Simulation summary

At the HSE06+D3(BJ) level, trigonal PdLi2Br6 [P-31m] shows a computed widest band gap in the vicinity of the Fermi level of 2.024 eV and a computed energy gap between occupied and unoccupied states of 2.024 eV.
At the PBEsol+DMFT level, cubic Mn2WSi [Fm-3m] shows a maximum PM-phase persistent d-shell moment of 0.111 μB, a largest instantaneous d-shell magnetic moment of 1.763 μB and a mass enhancement m*/m of 1.229.
According to r2SCAN+rVV10, Br substituting for Te (BrTe) (site 3 of 3) in monoclinic ordered Sn0.5Ge0.5Se0.25Te0.75 [Cm] (16.7% Br doping) (remark: doubtful: the cells may differ in a second way, such as a distortion that only some of them made, so their differences needn't come from the stated change) has a computed widest band gap in the vicinity of the Fermi level of 0.247 eV.
According to r2SCAN+rVV10, a neutral Pd antisite on the Te site (PdTe) (site 3 of 3) in monoclinic Ta2PdTe6 [C2/m] (relative to the pure elements, supercell of 27 atoms) has a defect formation energy of 1.23 eV.
According to optB86b-vdW, tetragonal AuPdTi2Zr2 [I-4m2] (remark: doubtful: it includes the strain energy of another functional's geometry) has a ΔEf of -0.40 eV per atom.
At the PET-MAD-S 1.6 (machine-learned potential) level, a B19 IrW(110) slab [Pmma] (film 3.5 angstroms in thickness) shows a surface formation energy of 3.40 J/m^2.
According to HSE06 hybrid DFT, an orthorhombic MnSc3C3(001) slab [Cmcm] (film 9.3 angstroms in thickness) has a computed band gap of 0.00 eV.
According to r2SCAN meta-GGA, monoclinic In4Al2N5As [Cm] has a density of 5.936 g/cm3, an average distance from each atom to its closest neighbor of 2.028 Å, a lattice parameter a of 6.150 Å, a unit-cell edge length b of 10.35 Å, a c of 5.787 Å and a lattice angle β of the conventional cell of 91.68 °.
At the r2SCAN meta-GGA level, a tetragonal Zn2ScLa(110) slab [P4/mmm] (film 4.9 angstroms in thickness) shows a computed band gap of 0.00 eV.
According to DFT-LDA, RbKC2 [Pnma] has an electron band mass of 1.18 m_e.
At the DFT (PBEsol) level, Sn substituting for Si (5-fold site) in BaPdSi3 [I4mm] (1 in 15) shows a near-Fermi-level density of states (DOS, window half-width ≈ 0.4 eV) of 0.333 states/eV per atom.
At the DFT (PBEsol) level, S substituting for O (SO) (site 3 of 3) in monoclinic Gd2Ge2O7 [C2/m] (site fraction 1/21) shows a lattice parameter a of 7.141 Å, a unit-cell edge length b of 9.399 Å, a c of 4.930 Å, a mean distance between the dopant and the closest atom of 2.171 Å and a relative change in volume per atom of 1.690 %.
According to DFT-LDA, cubic Ni3CaO4 [Pm-3n] has a near-Fermi-level density of states (DOS, window half-width ≈ 0.4 eV) of 0.406 states/eV per atom.
According to PBE0-1/3, Br substituting for C in AgNCO [P21/m] (1 in 8) (remark: doubtful) has a computed widest band gap in the vicinity of the Fermi level of 2.831 eV.
At the DFT (PBEsol) level, V11Pt [Immm] shows a bulk modulus B0 of 212 GPa.
At the DFT (PBEsol) level, a neutral missing Sb atom (VSb) in rhombohedral Ag3SbSe3 [R-3] (cell size N_atoms = 28) shows a mean outward relaxation of the nearest neighbours around the defect of -0.053 Å and a maximum displacement of a host atom from its unrelaxed position of 0.341 Å.
At the r2SCAN meta-GGA level, the (10-10) surface of Mg2RhAl3 [P63/mmc] (4.5 Å film) shows a work function of 3.88 eV.
At the DFT (PBEsol) level, a hexagonal ScLaO3(11-20) slab [P-6m2] (film 8.9 angstroms in thickness) shows an E_vac − E_CBM of 4.16 eV.
According to N12, Ta substituting for Au in Au3Cu [Pm-3m] (1 in 24) (remark: doubtful: it includes the strain energy of another functional's geometry) has an energy of substitution of 0.82 eV.
In experiments on GeTe2 (amorphous), the optical gap is 0.85 eV (film, as-deposited, 100 nm thick, Tauc plot). At the HSE06 hybrid DFT level, trigonal GeTe2 [P-3m1] shows a computed band gap of 0.00 eV.
According to PET-OMAD-S+D3(BJ) (machine-learned potential), S substituting for Se (SSe) (site 3 of 8) in trigonal PtSnZr2Se8 [P3m1] (site fraction 1/32) has an energy of substitution of -0.53 eV.
At the LDA (VWN) level, an orthorhombic ordered Zr0.5Ti0.5PtSi(010) slab [Pmc21] (film 14.9 angstroms in thickness) (remark: doubtful: it includes the strain energy of another functional's geometry) shows a surface formation energy of 2.64 J/m^2.
According to r2SCAN meta-GGA, neutral H in an interstitial position (H_{i}) in tetragonal Sn3La4Sr2O2 [I4/mmm] (cell size N_atoms = 33) has a maximum displacement of a host atom from its unrelaxed position of 0.140 Å.
At the r2SCAN meta-GGA level, orthorhombic AlZr3N [Cmcm] shows an elastic Debye temperature θD of 513.4 K.